Calculated properties

compound	space group	case	method	result
Ac1 La1 N2	Cm	atoms: as cut	G0W0@r2SCAN	quasi-particle gap from single-shot GW 1.48 eV
Be1 Cu11 In1 Mg2 Sn5 Te20	P1	-	r2SCAN+rVV10	theoretical density 5.84 g cm⁻³; energy above the convex hull of competing phases 23 meV/atom; cohesive energy 3.34 eV per atom
Au3 Be2 Cu6 Zn4	Immm	-	DFT (r2SCAN)	theoretical density 10.83 g cm⁻³; energy above the convex hull of competing phases 38 meV/atom; cohesive energy 3.24 eV per atom; N(E$_{F}$) 0.22 per eV per atom
Ba5 Nb2 O11	Cmcm	-	DFT (r2SCAN)	theoretical density 5.99 g cm⁻³; cohesive energy 5.98 eV per atom